Calculated properties

r2SCAN+SOC gives electrons in the conduction band of silver gallium telluride [P-4m2] (remark: The undoped crystal's own electrons and holes change the coefficient by 10 μV/K or more up to 10¹⁸ per cm³ at 300 K, up to 10¹⁹ at 600 K and up to 10¹⁹ at 900 K, and the second set's often at heavier doping and lower temperature too. Those values hang on the gap, and on giving electrons and holes the same relaxation time. r2SCAN usually makes a gap too narrow. HSE06 gives these bands a gap of 0.31 eV) a highest power factor over relaxation time (with a coefficient of at least 100 microvolt per K, 300 K) of 4.1 ×10¹⁰ W/(m K² s), a highest power factor over relaxation time (with a coefficient of at least 100 microvolt per K, 600 K) of 13 ×10¹⁰ W/(m K² s) and a highest power factor over relaxation time (with a coefficient of at least 100 microvolt per K, 900 K) of 29 ×10¹⁰ W/(m K² s).
HSE06+SOC predicts that rhombohedral molybdenum disulphide has a undoped conductivity over relaxation time (a, 900 K) of 0.0022 ×10¹⁸ per Ω m s and a undoped conductivity over relaxation time (c, 900 K) of 0.0011 ×10¹⁸ per Ω m s.
r2SCAN meta-GGA gives ScB4 [P4/mbm] a superconducting gap of 0.022 meV, a London penetration depth of 69 nm, a coherence length of 4100 nm, a Sommerfeld coefficient with phonon enhancement of 1.8 mJ/(K² mol of formula units), a states of both spins at Fermi level of 0.12 per eV per atom and a plasma energy of 3.3 eV.
r2SCAN meta-GGA gives CsTeF5 [Pnma] a mean on site force constant (Cs) of 28 N/m, a mean on site force constant (Te) of 509 N/m and a mean on site force constant (F) of 115 N/m.